Calculations on a defect of charge +2 consisting of holes self-trapped as a peroxide in an amorphous oxide of indium, gallium and zinc in the atomic ratio 1:3:6 (within a few Å of an O site at the valence band maximum, originally coordinated to one Ga (1.87 Å) and three Zn (1.94, 1.95, 2.24 Å)) with HSE06 (relaxed in HSE06) (remark: a learned potential made the glass; not checked against measurements, and a related check on crystals missed; one site in one model) yield an effective correlation energy U of -0.68 eV. With HSE06, we obtain for a sodium-on-magnesium substitution in magnesium monoxide (MgO) (remark: not checked against measurements) a zero phonon line (electron capture at charge 0) of 6.23 eV, a relaxation energy (electron capture at charge 0) of 0.94 eV, a mean phonon energy (electron capture at charge 0) of 67 meV, a lower bound on the Huang Rhys factor (electron capture at charge 0) of 14.0, a classical barrier to nonradiative capture (electron capture at charge 0) of 7.39 eV and an emission peak if radiative (electron capture at charge 0) of 5.29 eV.